Simulation summary

## SrCo$_3$(CO$_3$)$_4$ (#146)
r2SCAN+U results
electron DOS mass m$_{de}$: 14 m0
effective density of states in the conduction band at 300 K: 1.3e+21 per cm³
separation between the lowest conduction band and the next one of the same spin: 0.00 eV
energy separation to the opposite-spin conduction band minimum: 0.06 eV
hole effective mass: 4.3 m0
valence-band density-of-states effective mass: 4.9 m0

## double perovskite Sr$_2$FeSbO$_6$ (#14)
r2SCAN+U results
electron DOS mass m$_{de}$: 2.1 m0
effective density of states in the conduction band at 300 K: 7.5e+19 per cm³
separation between the lowest conduction band and the next one of the same spin: 0.00 eV
hole effective mass: 0.97 m0
valence-band density-of-states effective mass: 2.2 m0
effective density of states at the valence band edge at 300 K: 8.3e+19 per cm³

## ordered PbTe$_{0.75}$S$_{0.25}$ (#123)
r2SCAN+rVV10 results
electron DOS mass m$_{de}$: 0.31 m0
effective density of states in the conduction band at 300 K: 4.2e+18 per cm³
energy distance from the lowest conduction band to the next: 0.56 eV
hole effective mass: 0.19 m0
valence-band density-of-states effective mass: 0.31 m0
effective density of states at the valence band edge at 300 K: 4.4e+18 per cm³

## Mg3PtH6 (Cmc21)
r²SCAN results
electron DOS mass m$_{de}$: 2.9 m0
effective density of states in the conduction band at 300 K: 1.2e+20 per cm³
energy distance from the lowest conduction band to the next: 0.23 eV
hole effective mass: 0.75 m0
valence-band density-of-states effective mass: 1.1 m0
effective density of states at the valence band edge at 300 K: 3.1e+19 per cm³

## LaGdN$_2$ (#166)
r²SCAN results
electron DOS mass m$_{de}$: 0.64 m0
effective density of states in the conduction band at 300 K: 1.3e+19 per cm³
separation between the lowest conduction band and the next one of the same spin: 1.56 eV
hole effective mass: 0.50 m0
valence-band density-of-states effective mass: 2.4 m0
effective density of states at the valence band edge at 300 K: 9.3e+19 per cm³

## La$_2$ZnSe$_4$ (#227)
r2SCAN+rVV10 results
electron DOS mass m$_{de}$: 0.23 m0
effective density of states in the conduction band at 300 K: 2.8e+18 per cm³
energy distance from the lowest conduction band to the next: 1.55 eV
hole effective mass: 1.4 m0
valence-band density-of-states effective mass: 3.3 m0
effective density of states at the valence band edge at 300 K: 1.5e+20 per cm³

## Ba$_2$CoSbO$_6$ (#139)
r2SCAN+U results
electron DOS mass m$_{de}$: 12 m0
effective density of states in the conduction band at 300 K: 1e+21 per cm³
separation between the lowest conduction band and the next one of the same spin: 0.00 eV
hole effective mass: 2.2 m0
valence-band density-of-states effective mass: 3.4 m0
effective density of states at the valence band edge at 300 K: 1.6e+20 per cm³

## BaMoO$_3$ (#20)
r2SCAN+U results
electron DOS mass m$_{de}$: 14 m0
effective density of states in the conduction band at 300 K: 1.3e+21 per cm³
separation between the lowest conduction band and the next one of the same spin: 0.00 eV
hole effective mass: 3.1 m0
valence-band density-of-states effective mass: 5.5 m0
effective density of states at the valence band edge at 300 K: 3.3e+20 per cm³

## Pr$_3$BiO$_6$ (#148)
r²SCAN results
electron DOS mass m$_{de}$: 9.8 m0
effective density of states in the conduction band at 300 K: 7.6e+20 per cm³
energy distance from the lowest conduction band to the next: 0.27 eV
hole effective mass: 2.8 m0
valence-band density-of-states effective mass: 5.6 m0
effective density of states at the valence band edge at 300 K: 3.3e+20 per cm³

## CsNaMg2Sb2 (P4mm)
r2SCAN+rVV10 results
electron DOS mass m$_{de}$: 0.20 m0
effective density of states in the conduction band at 300 K: 2.2e+18 per cm³
energy distance from the lowest conduction band to the next: 0.58 eV
hole effective mass: 0.58 m0
valence-band density-of-states effective mass: 2.7 m0
effective density of states at the valence band edge at 300 K: 1.1e+20 per cm³

## Ag$_5$ScF$_8$ (#5)
r²SCAN results
electron DOS mass m$_{de}$: 0.54 m0
effective density of states in the conduction band at 300 K: 9.9e+18 per cm³
energy distance from the lowest conduction band to the next: 3.35 eV
hole effective mass: 20 m0
valence-band density-of-states effective mass: 14 m0
effective density of states at the valence band edge at 300 K: 1.3e+21 per cm³

## AgZn2AlSe4 (I-42m)
r²SCAN results
electron DOS mass m$_{de}$: 0.15 m0
effective density of states in the conduction band at 300 K: 1.4e+18 per cm³
energy distance from the lowest conduction band to the next: 1.34 eV
hole effective mass: 0.93 m0
valence-band density-of-states effective mass: 1.2 m0
effective density of states at the valence band edge at 300 K: 3.1e+19 per cm³

## Rb3Ba2NpSe6 (C2/m)
r2SCAN+rVV10 results
electron DOS mass m$_{de}$: 8.0 m0
effective density of states in the conduction band at 300 K: 5.6e+20 per cm³
separation between the lowest conduction band and the next one of the same spin: 0.01 eV
hole effective mass: 19 m0
valence-band density-of-states effective mass: 9.1 m0
effective density of states at the valence band edge at 300 K: 6.9e+20 per cm³

## K$_3$CuO$_3$ (#2)
r²SCAN results
electron DOS mass m$_{de}$: 16 m0
effective density of states in the conduction band at 300 K: 1.6e+21 per cm³
energy distance from the lowest conduction band to the next: 0.42 eV
hole effective mass: 8.5 m0
valence-band density-of-states effective mass: 8.1 m0
effective density of states at the valence band edge at 300 K: 5.8e+20 per cm³

## C$_2$H$_9$GaN$_2$ (#9)
r2SCAN+rVV10 results
electron DOS mass m$_{de}$: 4.0 m0
effective density of states in the conduction band at 300 K: 2e+20 per cm³
energy distance from the lowest conduction band to the next: 0.15 eV
hole effective mass: 1.9 m0
valence-band density-of-states effective mass: 4.2 m0
effective density of states at the valence band edge at 300 K: 2.1e+20 per cm³

## La$_5$AcN$_6$ (#12)
r²SCAN results
electron DOS mass m$_{de}$: 0.61 m0
effective density of states in the conduction band at 300 K: 1.2e+19 per cm³
energy distance from the lowest conduction band to the next: 1.18 eV
hole effective mass: 0.67 m0
valence-band density-of-states effective mass: 1.6 m0
effective density of states at the valence band edge at 300 K: 5.1e+19 per cm³